GGA-PBEsol predicts that Ba2SrWO6 (No. 14) (temperature: 300) has an interband tunnelling share of κ_lat at room temperature (Boltzmann equation, PBEsol functional) of 39 % and a four-phonon scattering fraction for heat-carrying phonons at room temperature (BTE, PBEsol) of 22 %.